orthorhombic LiAgMgCl4 (No. 74) was studied in hybrid DFT (HSE06), where its computed least direct gap equals 4.80 eV and its computed band gap with spin-orbit coupling equals 4.74 eV. orthorhombic SrAlO(BO3) (No. 56) was studied in DFT (r2SCAN), where its mean electron effective mass equals 0.51 electron masses. Within DFT (r2SCAN), monoclinic Ba2Pd2Al (No. 15) is found to have an interband ε2 (0.5 eV) of 51, an interband ε2 (0.75 eV) of 48, an interband ε2 (1 eV) of 37, an interband ε2 (1.25 eV) of 25, an interband ε2 (1.5 eV) of 18 and an interband ε2 (2 eV) of 13. orthorhombic Co2Pt (No. 63) was studied in hybrid DFT (HSE06), where its computed band gap equals 0.0 eV. monoclinic BaB2Se4 (No. 9) was studied in r2SCAN+rVV10 shifted to the HSE06 gap, where its refractive index at 589 nm (at 55° from a) equals 2.40, its refractive index at 589 nm (along b) equals 2.54 and its refractive index at 589 nm (at 32° from c) equals 2.54. CsTiSnBr6 (C2) was studied in r2SCAN+U+rVV10, where its hole mass (normal to the bc plane) equals 3.4 m_e, its hole mass (along b) equals 4.6 m_e and its hole mass (along c) equals 43 m_e. rhombohedral Zn3InAlSe6 (No. 146) was studied in r2SCAN+rVV10, where its computed least direct gap equals 1.85 eV. Within hybrid DFT (HSE06), monoclinic Cs4Bi2CuCl12 (No. 12) is found to have a computed band gap of 1.9 eV. Within DFT (r2SCAN), trigonal KTa(PO4)2 (No. 147) is found to have a nearest neighbours (P–O) of 1.48 Å, a nearest neighbours (Ta–O) of 1.96 Å and a nearest neighbours (K–O) of 3.03 Å. Within r2SCAN+rVV10, tetragonal Cs2SnI2Cl4 (No. 139) is found to have a distance to the next valence band of 0.00 eV. Within DFT (r2SCAN), orthorhombic CeOsGeH2 (No. 63) is found to have a magnetisation of 0.15 T and a spin polarisation at Fermi level of 58 %. Within DFT (r2SCAN), trigonal Ni3AlSi2 (No. 164) is found to have a mean Bader charge (Ni) of -0.81 e, a mean Bader charge (Al) of 2.17 e and a mean Bader charge (Si) of 0.13 e. Within DFT (r2SCAN), CaCu5-type YFe5 (P6/mmm) is found to have a formation energy of 0.0 eV per atom. Within DFT (r2SCAN), tetragonal BaAu4Ge3 (No. 123) is found to have a states at Fermi level with spin-orbit coupling of 0.41 per eV per atom. tetragonal Sc2HfAs3 (No. 139) was studied in DFT (r2SCAN), where its formation energy equals -1.5 eV per atom. orthorhombic MgSnAsP (No. 24) was studied in r2SCAN+rVV10, where its electron mass (along c) equals 0.14 m_e, its electron mass (along a) equals 0.14 m_e and its electron mass (along b) equals 0.14 m_e.